Simulation summary

When AlAu14Mn in P4/mmm is calculated with r2SCAN, the Mn 3d orbital occupancy per atom is 5.4, the manganese 3d band centre (filled states only, Fermi level at zero) is -3.71 eV, the Au 5d orbital occupancy per atom is 9.7, the gold 5d band centre (filled states only, Fermi level at zero) is -4.56 eV, the Al 3p orbital occupancy per atom is 2.6 and the aluminum 3p band centre (filled states only, Fermi level at zero) is -4.50 eV.
We ran r2SCAN on Cu2Al3 in P-3m1 and found that its Cu 3d partial density of states at the Fermi level per eV per Cu atom is 0.050 and its Al 3p partial density of states at the Fermi level per eV per Al atom is 0.20.
We ran r2SCAN on Ba4Au3Ga in Pmm2 and found that its plasma energy is 2.86 eV, its r.m.s. Fermi speed is 4.26 ×10⁵ m/s, its electrical resistivity times electron MFP is 27.7 ×10⁻¹⁶ Ω m², its smallest principal plasma frequency is 1.55 eV, its Drude plasma energy (maximum over directions) is 3.38 eV and its ρλ along the most favorable axis is 20.3 ×10⁻¹⁶ Ω m².
We ran r2SCAN on PtFe3 in Pmmm and found that its unscreened Drude ħω_p is 6.19 eV, its minimum unscreened ħω_p over polarizations is 5.66 eV, its plasmonic figure of merit −ε′/ε″ at 633 nm is 0.16, its solar absorptance of an opaque sample is 35 %, its VLT (10 nm film) is 21 % and its hyperbolic spectral bandwidth Δ(ħω) is 0.00 eV.
When YAgAs2 in P4/nmm is calculated with r2SCAN, the N(EF) is 0.20 per eV per atom.
We ran r2SCAN on In2Ni9Sb in P4/mmm and found that its Sb 5s orbital occupancy per atom is 1.6, its antimony 5s band centre (filled states only, Fermi level at zero) is -10.83 eV, its Sb 5p orbital occupancy per atom is 3.5 and its antimony 5p band centre (filled states only, Fermi level at zero) is -5.35 eV.
We ran r2SCAN on Ga2Zr2Sc in P4/mbm and found that its imaginary dielectric function ε2 (interband only) at 3 eV is 11 and its imaginary dielectric function ε2 (interband only) at 5 eV is 7.7.
We ran r²SCAN+rVV10 on CsGdZnPo3 in Cmcm and found that its Vzz(Cs) is 2.64 ×10²¹ V/m², its electric field gradient asymmetry η at the cesium nucleus is 0.49, its size of the Cs NMR quadrupolar coupling CQ is 0.219 MHz, its highest-frequency Cs NQR line is 0.046 MHz, its Vzz(Gd) is 4.76 ×10²¹ V/m² and its electric field gradient asymmetry η at the gadolinium nucleus is 0.36.
We ran r2SCAN on Ni8FeB2 in C2/m and found that its N(EF) is 0.69 per eV per atom.
When Mg4NiGa in I4/mcm is calculated with r2SCAN, the Ni 3d partial density of states at the Fermi level per eV per Ni atom is 0.46, the Ga 4s partial density of states at the Fermi level per eV per Ga atom is 0.083 and the Ga 4p partial density of states at the Fermi level per eV per Ga atom is 0.49.
We ran r2SCAN on NbBi3O7 in C222_1 and found that its density ρ is 8.44 g/cm³.
We ran r²SCAN+rVV10 on In3Tl2I5 in C2/m and found that its electron DOS mass mde is 0.61 m_e, its effective density of states at the conduction band edge at room temperature is 1.2e+19 cm^-3, its energy distance from the lowest conduction band to the next is 0.80 eV, its effective hole mass is 0.34 m_e, its density of states effective mass of holes is 0.76 m_e and its Nv at room temperature is 1.7e+19 cm^-3.